BEEF-vdW on rev-vdW-DF2 geometries run on pristine α-Al₂O₃(0001), ordered monolayer of the phosphonic acid C11H26NO3P (R-PO(OH)2 → RPO3H* + H*, R = 11-aminoundecyl, H* on a surface anion), areal density 3.41 nm⁻², 2-molecule supercell (remark: this kind of calculation missed its lab check; such changes were mostly too negative; protons moved, so the layer isn't quite the equation's product; includes a rearrangement of the surface) finished: WF shift vs. uncoated substrate (flat-band vacuum-level step) = -0.40 eV
CCSD(T)//ωB97X-D3(BJ) run on protonolysis reaction In(CH₃)₂F(g) + HF(g) → In(CH₃)F₂(g) + CH₄(g) finished: ΔHr(T = 298 K) = -73.6 kJ/mol
r²SCAN+rVV10 on r²SCAN geometries run on an extra Sb atom in amorphous sp²-bonded BN, charge -1, Fermi level at mid-gap, mean over cells' lowest sites (remark: not checked against measurements; the glass is a bond-switching model; the guest binds to a flaw of the glass in some cells; an electronic state is unsure; the glass settled further in some cells) finished: E_sol vs. bulk Sb = 1.14 eV, formation energy with μ_Sb set to the energy of an isolated Sb atom = -1.65 eV
DFT (r2SCAN) run on WSi₂ (tungsten silicide) (I4/mmm, no. 139), (111) cleavage, C11b structure, cleaved between layers 0.37 Å apart, both surfaces Si-terminated finished: surface broken bond density Db = 43.4 per nm², longitudinal elastic constant normal to the plane = 511 GPa
DFT (r2SCAN) run on monoclinic (P21/c) Hf0.5Zr0.5O2 with Sc on 3.12% of the cation sites and H on 1.56% of the anion sites, stress-free, one quasi-random Zr16Hf15ScO63H cell (remark: not checked against measurements) finished: minimum pseudocubic lattice parameter = 5.137 Å, second-longest pseudocubic lattice parameter = 5.196 Å, largest of the three pseudocubic cell lengths = 5.313 Å
DFT (r2SCAN) run on Mo (Im-3m), cleavage through a sheet of Te on Mo sites in the (100) plane, 2.52 Te per nm² or 1 per 4 primitive cells of the plane, neutral cell, cut between atomic planes 1.58 Å apart (remark: r2SCAN probably overstates the clean faces' magnetism) finished: cohesive stress at a rigid separation of 2.2 Å = 10.2 GPa
ωB97M-V/SMD//B3LYP-D4 run on second transition state in the aqueous cleavage of the Mo-O bond of MoO2(OH)-OMoO2OH (a cluster model of MoO3) by NH2OH (by its O), 3 further explicit waters, etchant at 1 mol/L, a path on which the metal first binds the new group; at this point: Mo-O breaks finished: Wiberg bond order between the central Mo and the leaving O = 0.04, intrinsic atomic orbital (IAO) charge on the Mo center = 1.90 e, IAO atomic charge on the departing O atom = -0.78 e
HSE06+D3(BJ) run on extra hydrogen atom in an interstitial position near the boundary between SiO₂ (amorphous) and MoS₂ (monolayer), 5.1 Å from interface 2 in a-SiO₂, bonded to 1 O for q = +1 and to 1 Si for q = -1 (remark: one site in one model; its depth differs with its charge; this method missed its lab check) finished: (+1/-1) charge transition level above the VBM of monolayer MoS₂ = 1.90 eV, E_CBM(monolayer MoS₂) − ε(+1/-1) = 0.22 eV, thermodynamic transition level ε(+1/-1) relative to the valence band maximum of amorphous SiO₂ = 4.64 eV, depth of the (+1/-1) defect level below the conduction band edge of amorphous SiO₂ = 2.83 eV
LDA on r²SCAN+rVV10 geometries run on 180° DW on (101̄0) in wurtzite-type AgI, IDB*, zigzag orientation, biaxial strain ε = +3% in the plane normal to [0001] (remark: not checked against measurements; the functionals may have ended in unlike forms of the wall) finished: γDW = 20.2 mJ/m²
DFT (r2SCAN) run on Ru substituting for Al at the Σ3 (111)[1-10] symmetric tilt grain boundary in CsCl-type NiAl, 3.52 solute atoms per nm² finished: d_min(Ru-Ni) = 2.61 Å, d_min(Ru-Al) = 2.81 Å, Bader charge qB of the Ru impurity = -0.60 e, Δδn (normal expansion, relative to clean GB) = -0.05 Å
rev-vdW-DF2//r²SCAN+rVV10 run on bare Pt(111) surface, reaction Cl* + H* → HCl (ligand's removal by adsorbed hydrogen; following HCl → Cl* + H*), 1.07 nm² surface cell (remark: not checked against measurements; its electronic state is in doubt) finished: forward barrier from the beginning of the reaction path = 0.68 eV, Ea,rev (from adsorbed products) = 0.00 eV, overall energy barrier including desorption (largest rise from any state to a later one) = 0.93 eV
DFT-PBEsol run on CoSi₂ (cobalt disilicide) (Fm3̄m, no. 225), C1 fluorite lattice, fully relaxed shear along [11̄0] on the (111) plane (remark: not checked against measurements; in r2SCAN an instability sets in before the peak) finished: critical engineering shear strain at the stress peak = 33.7 %
DFT (r2SCAN) run on beta-Ga2O3 (C2/m), Hf on Ga's site next to In on Ga's site, charge +1, on the Ga site with 6 O at 1.94 to 2.07 Å finished: O Bader charge averaged over 2 atoms located 3.4 Å from the center of the defect = -1.29 e, Ga Bader charge averaged over 2 atoms located 4.1 Å from the center of the defect = 2.00 e, Bader charge of one Ga atom 4.2 Å from the defect center = 1.92 e, Bader charge of one O atom 4.7 Å from the defect center = -1.30 e, Bader charge of one Ga atom 4.8 Å from the defect center = 1.92 e
LAK with a full core hole on r²SCAN geometries run on amorphous In-Ga oxide (In:Ga = 2:1), O atom (neighbours In at 2.02 Å (which has 5 O), In at 2.04 Å (5 O), In at 2.14 Å (6 O)), defect-free, quenched sample 6, 1 eV broadening, energy scale calibrated to ZnO's measured peak (remark: not checked against measurements; a learned potential made the glass) finished: O K-edge XAS peak cross-section (1st of 4 peaks) = 0.84 Mb, maximum cross-section σ_max of O K-edge absorption peak 2 of 4 = 0.74 Mb, peak absorption cross section σ_peak at the oxygen K edge (3rd peak out of 4) = 0.79 Mb, photoabsorption cross-section σ at O K-edge peak 4 of 4 = 0.32 Mb
PBEsol on HSE06 geometries run on 4H-carborundum, Ca_Si center, 4H polytype, charge 0, spin 1, on the quasi-cubic site of Si, about Cs symmetry, nucleus: C with 4 Si at 1.87 to 1.90 Å, 2.78 Å from the atom with the most spin, mean of 2 alike finished: A_iso(¹³C) = 6.49 MHz, anisotropic ¹³C HFC A_aniso (A∥ = A_iso + 2A_aniso) = 2.81 MHz, local spin population from Voronoi analysis = 0.053 electrons
hybrid DFT (HSE06) run on Si vacancy with added 3 H near the interface of Si₃N₄ on Si(001), located in Si, interface 1 at a distance of 1.2 Å (remark: one site in one model; includes a wider rearrangement of the stack; its rebonding leaves an atom further out short of a bond; a nearby site is lower; a lower state of another sort isn't counted; its depth differs with its charge; not checked against measurements) finished: binding energy of 3 H atoms with respect to free atoms, positive for bound, Fermi level at the Si valence-band edge = 8.54 eV
PBEsol on HSE06 geometries run on GaP (gallium(III) phosphide), Te_P–Va_Ga pair, charge -1, spin 1/2, about Cs symmetry, nucleus: Ga with 4 P at 2.35 to 2.38 Å, 2.35 Å from the atom with the most spin finished: local spin population from Voronoi analysis = 0.008 electrons
HSE06-D3(BJ) on r²SCAN+rVV10 geometries run on HfSSe stacked AbC CaB on a ZrS₂ layer, its S side down and Se side up (S-Hf-Se), site letters run upward, cations lowercase and anions uppercase, layers constrained to equal in-plane lattice constants (remark: not checked against measurements; sensitive to the layer spacing, which this method didn't relax) finished: total energy relative to the AbC AbC-stacked bilayer = 115.35 meV per unit cell
DD-PBE0 on HSE06 geometries run on baddeleyite-type hafnium dioxide, S_O–Sr_Hf pair, charge -1, spin 1/2, on the O site with 3 Hf at a mean 2.08 Å, about C1 symmetry, nucleus: S with 2 O at 2.33 to 2.56 Å, 3 Hf at 2.44 to 2.73 Å and 1 Sr at 2.92 Å, part of the defect and with the most spin (remark: this charge is never the stable one; the isotropic part lacks core polarization) finished: isotropic ³³S hyperfine constant = 28.1 MHz, uniaxial hyperfine constant (A∥ − a)/2 of sulfur-33 = 61.2 MHz
DFT-PBEsol run on Ni₃Al (trinickel aluminide) (Pm3̄m, no. 221), Al randomly substituted for Ni, defect concentration 16% on the Ni sublattice, 12.0 per 100 sites overall, FM starting configuration finished: calculated density = 6.85 g cm⁻³, volume change relative to the perfect crystal with the same number of lattice sites (uncertainty at least 0.5 percentage points) = 4.9 %
DFT (r2SCAN) run on interstitial H atom near the interface of HfO₂ with GaAs(110), 6.2 Å into the GaAs from interface 2, the lower (110) face of GaAs against HfO2, bonded to 1 As + 1 Ga at charge +1, bonded to 1 Ga at charge -1, Fermi level at the VBM of GaAs, against H2 molecules (remark: one site in one model; its depth differs with its charge; not checked against measurements) finished: formation energy for a defect charge of +1 = 0.96 eV
DFT (LDA) run on perovskite phase of BaTiO₃, R3m film in (111) orientation, strained -2% along both in-plane directions, a ≤ b ≤ c in the pseudocubic basis (remark: the same calculation in r2SCAN+rVV10 missed its lab check; the cell is polar, so this may be a frozen ferroelectric's response; r2SCAN+rVV10 missed a lab check of how strain shifts anatase's soft mode) finished: fractional soft-mode contribution to ε_ion along a = 0.70, ratio of the soft-mode dielectric strength to the ionic permittivity along b = 0.70, soft-mode fraction of the ionic dielectric constant along c = 0.70
LAK on r²SCAN geometries run on amorphous Ga-Zn oxide (Ga:Zn = 1:2), Zn atom (neighbours O at 1.91, 1.93, 2.11 and 2.48 Å; nearest metal Ga at 2.87 Å; 1.88 Å from the defect) at an O vacancy (charge +1; the missing O was bonded to 1 Ga and 2 Zn; nearest metals Ga at 1.6 Å, Zn at 1.9 Å, Zn at 2.1 Å, Ga at 2.9 Å and Zn at 3.4 Å) (remark: a learned potential made the glass; this form is never the stable one in HSE06) finished: s-channel spin population in the atom's projector augmented-wave sphere = 0.003 electrons, atomic p spin population (PAW sphere) = 0.024 electrons, d spin density integrated over the atom's PAW sphere = 0.026 electrons
r²SCAN+rVV10 on rev-vdW-DF2 geometries run on Si(111), with one H on each top Si atom, ordered monolayer of the alkene C9H10 (Si-H* + R-CH=CH2 → Si-CH2CH2R*, R = benzyl) (remark: this kind of calculation missed its lab check) finished: grafting density σ with minimum energy per molecule (σ = 3.13, 3.91 or 5.21) = 3.91 molecules/nm²